We ran DFT-LDA on Al3B5N8 in Pm and found that its formation energy is -1.21 eV per atom.
We ran DFT (PBEsol) on a sheet of HfPtS2Se2 and found that its electron effective mass is 0.34 electron masses.
We ran DFT (PBEsol) on Hf4WC5 in R-3m (+2.4% uniaxial strain along [0001]) and found that its mean transverse strain is -0.537 %.
We ran DFT (r2SCAN) on YSc2Al2N5 in R3m and found that its computed band gap is 0.56 eV.
When Ru3AuAlB7 in Pm (+2% biaxial strain in the (001) plane, other dimensions held) is calculated with WC, the density of states within about 0.4 eV of the Fermi level is 0.297 states/eV per atom.
When TaNbN2 in P-6m2 (P-6m2-ordered, unlike-pair fraction 62%) is calculated with DFT (PBE), the density is 11.46 g/cm³, the mean distance to the nearest neighbour is 2.235 Å, the lattice constant a is 5.912 Å and the lattice constant c is 5.782 Å.
We ran GFN1-xTB (tight binding) on WMo3S8 in Imm2 ((010)-plane biaxial strain: +2%) and found that its hole mass (harmonic mean over directions) is 1.173 m_e.
When MgCoO2 in Pmc21 is calculated with DFT (PBEsol), the largest spin moment on one atom is 2.289 μB.
When GeTiO4 in P21 is calculated with DFT (PBE) (remark: doubtful: it includes the strain energy of another functional's geometry), the formation energy is -2.23 eV per atom.
We ran DFT (PBEsol) on high-temperature clinoenstatite (MgSiO3) in C2/c (+2% axial strain in the [010] direction) and found that its hole mass (harmonic mean over directions) is 3.528 m_e, its energy relative to the unstrained cell is 1.424 meV/atom and its uniaxial stress, positive in tension is 2.320 GPa.
When L12 Fe3Ni in Pm-3m (+0.5% axial strain in the [001] direction) is calculated with EAM (force field), the energy relative to the unstrained cell is 0.068 meV/atom and the uniaxial stress, positive in tension is 0.423 GPa.
We ran TPSS on SnTiO2 in P-6 and found that its density of states within about 0.4 eV of the Fermi level is 0.468 states/eV per atom.
When CdZn5O6 in P3m1 (at p = 12 GPa) is calculated with DFT (PBE), the lattice constant a is 3.230 Å, the lattice constant c is 16.01 Å, the density is 6.144 g/cm³, the mean distance to the nearest neighbour is 1.961 Å, the shortest distance from Cd to its first shell of neighbours is 2.131 Å and the longest distance from Cd to its first shell of neighbours is 2.172 Å.
When W in Im-3m is calculated with RPBE, the density of states within about 0.2 eV of the Fermi level is 0.448 states/eV per atom and the mean Fermi velocity is 8.014 10⁵ m/s.
When Mo6PbSe4S4 in P-1 ((001)-plane biaxial strain: +1%) is calculated with DFT (r2SCAN), the computed band gap is 0.00 eV.
We ran DFT (PBE) on In2GeSiO7 in Cm ((001)-plane biaxial strain: +1.2%) and found that its volume is 13.1 Å³ per atom.